formula, space group, case, functional, remark, result
U2SOTe2, "P2_1/m, #11", 2:2 superlattice, DFT-HSE06, -, maximum site-projected spin moment 2.055 μB
Mn2FeIr2CoAlGa, Pmm2, 1 + 1 superlattice, r2SCAN+rVV10, -, maximum site-projected spin moment 3.517 μB
sodium tantalate (NaTaO3), "R3c, #161", -, DFT-r2SCAN, -, electron effective mass m* 0.58 mₑ
V2AlC MAX phase, P63/mmc, -, BEEF-vdW, -, density of states within about 0.4 eV of the Fermi energy 0.581 states/eV per atom
Cu3Ru3Ir2, "P-3m1, #164", 2:2 superlattice, PET-OMAD-S (machine-learned potential), -, "isotropic shear modulus μ (Hill approximation) 108.5 GPa; Young's modulus (Voigt–Reuss–Hill average) 284.1 GPa; Poisson's ratio (Hill) 0.310; polycrystalline longitudinal sound velocity 5.290 km s⁻¹; speed of sound (shear waves, polycrystal) 2.777 km s⁻¹; Debye temperature (elastic) 393.6 K"
A15 Ta3Au, Pm-3n, -, DFT (LDA), -, density of states within about 0.4 eV of the Fermi energy 1.123 states/eV per atom
AgHgAl2O4, "P-6m2, #187", -, rSCAN, doubtful: it includes the strain energy of another functional's geometry, enthalpy of formation -2.16 eV per atom
L12 TaRh3, Pm-3m, -, DFT-PBEsol, -, density of states within about 0.4 eV of the Fermi energy 0.588 states/eV per atom
Re2S2TeSe, "Imm2, #44", 1:1 superlattice, DFT-r2SCAN, -, enthalpy of formation -0.49 eV per atom
CsAg2BrCl2, "Cmcm, #63", -, DFT-r2SCAN, -, enthalpy of formation -1.13 eV per atom
SnAsSe3, -, two-dimensional crystal, HSE06+D3(BJ), -, density of states within about 0.2 eV of the Fermi energy 0.366 states/eV per atom
Na2SrS2, "P-3m1, #164", -, PET-OMat-S (machine-learned potential), -, "c44 25.71 GPa; max. Γ phonon freq. (computed cell) 225.1 1/cm; Poisson's ratio (Hill) 0.241; polycrystalline longitudinal sound velocity 5.010 km s⁻¹; speed of sound (shear waves, polycrystal) 2.927 km s⁻¹; Debye temperature (elastic) 330.0 K"